Simulation summary

r2SCAN gives glassy (SiO2)0.58(CaO)0.33(ZrO2)0.09 (remark: a learned potential made the glass) a dielectric constant κ (static) of 8.07. r2SCAN gives amorphous Si59Ba20Al13Zr8 oxide (remark: a learned potential made the glass) a dielectric constant κ (static) of 8.00. r2SCAN predicts that glassy Hf0.72Si0.18Lu0.1O1.645N0.203 (remark: a learned potential made the glass) has a dielectric constant κ (static) of 16.6. r2SCAN gives glassy (ZnO)0.447(Ga2O3)0.155(SiO2)0.311(In2O3)0.087 (remark: a learned potential made the glass) a dielectric constant κ (static) of 9.97. r2SCAN gives glassy (In2O3)0.266(ZnO)0.316(SnO2)0.253(ZrO2)0.165 (remark: a learned potential made the glass) a dielectric constant κ (static) of 16.3. r2SCAN gives glassy (ZrO2)0.356(TiO2)0.322(Al2O3)0.149(HfO2)0.172 (remark: a learned potential made the glass) a dielectric constant κ (static) of 20.3. r2SCAN gives amorphous Al57Hf43 oxynitride with 23% N (remark: a learned potential made the glass) a dielectric constant κ (static) of 13.9. r2SCAN gives glassy (SiO2)0.83(P2O5)0.088(Al2O3)0.082 (remark: a learned potential made the glass) a dielectric constant κ (static) of 4.32. r2SCAN gives glassy Si0.93Zr0.07O0.096N1.27 (remark: a learned potential made the glass) a dielectric constant κ (static) of 9.53. r2SCAN predicts that glassy Si0.88Al0.12O1.031N0.606 (remark: a learned potential made the glass) has a dielectric constant κ (static) of 6.06. r2SCAN predicts that glassy Ge32Se47S21 (at.%) (remark: a learned potential made the glass) has a dielectric constant κ (static) of 7.78. r2SCAN predicts that glassy (HfO2)0.735(Nb2O5)0.205(SiO2)0.06 (remark: a learned potential made the glass) has a dielectric constant κ (static) of 17.4. r2SCAN gives amorphous Hf47Zr31Y22 oxide (remark: a learned potential made the glass) a dielectric constant κ (static) of 22.1. r2SCAN predicts that amorphous Zn65Sn35 oxide (remark: a learned potential made the glass) has a dielectric constant κ (static) of 13.8. r2SCAN predicts that glassy Hf0.7Al0.3O1.084N0.51 (remark: a learned potential made the glass) has a dielectric constant κ (static) of 18.6. r2SCAN gives glassy Hf0.87La0.13O0.947N0.658 (remark: a learned potential made the glass) a dielectric constant κ (static) of 24.1.